First-principles data

Crystal & Space group & Functional & Remark & Energy relative to the CsCl type structure [meV/atom] \\
\hline
rock-salt CsBr & Fm-3m & RPA@r2SCAN & - & 12.16 \\
BaZn & #123 & HSE06 & doubtful: it includes the strain energy of another functional's geometry & 0.14 \\
RuSi & #62 & PET-OMat-S (machine-learned potential) & - & 57.75 \\
NbMo & #65 & RPA@r2SCAN & - & 43.04 \\